Simulation summary

Ca3Pd7Al2 (space group R-3m) / r2SCAN meta-GGA / intensity reflection coefficient at 450 nm 54 % / intensity reflection coefficient at 550 nm 59 % / intensity reflection coefficient at 633 nm 63 % / intensity reflection coefficient at 650 nm 64 %
BaPd6Sb4 (space group P-6m2) / r2SCAN meta-GGA / intensity reflection coefficient at 450 nm 39 % / intensity reflection coefficient at 550 nm 45 % / intensity reflection coefficient at 633 nm 55 % / intensity reflection coefficient at 650 nm 57 %